Calculated properties

VSe₂ (vanadium diselenide) (R3m, #160) by r²SCAN+D3(BJ) -> magnetic moment 0.33 μB/atom
Fe₄Ir intermetallic (I4/m, #87) by DFT (PBEsol) -> magnetic moment 2.04 μB/atom
DyCuSn intermetallic (P6₃mc, #186) by v2-sregTM -> magnetic moment 1.63 μB/atom
In₃TiSn₂O₆ (indium titanium tin oxide) (C2/m, #12) by DFT-LDA -> magnetic moment 0.06 μB/atom
SrCuMnSe₃ (strontium copper manganese selenide) (P2₁/m, #11) by DFT (PBEsol) -> magnetic moment 0.67 μB/atom
BaSrMn₂F₁₂ (barium strontium manganese fluoride) (R-3m, #166) by RS-DDH -> magnetic moment 0.38 μB/atom
MnAu₈Cu₂ intermetallic, (110) slab, about 8 Å thick (on the ordered crystal's own axes), with Ag for the outermost Au by DFT (PBEsol) -> magnetic moment 0.39 μB/atom
Ni₆ZnGe (nickel zinc germanide) (P4/mmm, #123) by BEEF-vdW -> magnetic moment 0.18 μB/atom
NiAgF₂ (nickel silver fluoride) (R-3m, #166), (11-20) surface, 5.8 Å film by hybrid DFT (HSE06) -> magnetic moment 0.50 μB/atom
MnCoGe (Pnma), (010) surface, 5.6 Å film by hybrid DFT (HSE06) -> magnetic moment 1.95 μB/atom
CoNiCu₃ intermetallic, (11-20) slab, about 7 Å thick, with Pt for the outermost Co by hybrid DFT (HSE06) -> magnetic moment 0.47 μB/atom
TiCl₃ (titanium(III) chloride) (C2/c, #15) by HSE12s -> magnetic moment 0.25 μB/atom
Zr4CrZn3 (P4/mmm), (110) surface, 9.3 Å film by HISS -> magnetic moment 0.03 μB/atom
YFeF₆ (yttrium iron fluoride) (C2/m, #12), (100) surface, 5.2 Å film by DFT-LDA -> magnetic moment 0.62 μB/atom
URh₂Ge₂ (uranium rhodium germanide) (P4/nmm, #129), (100) surface, 4.1 Å film by DFT (r2SCAN) (remark: not the ground state) -> magnetic moment 0.43 μB/atom
CrRh₃ intermetallic (Pm-3m, #221) by DFT-LDA -> magnetic moment 0.27 μB/atom